Within PET-OMat-S (machine-learned potential), rhombohedral ordered GeS0.25Se0.25Te0.5 in R3m (remark: without LO-TO splitting) is found to have a maximum zone-center phonon frequency (no LO-TO splitting) of 230 1/cm.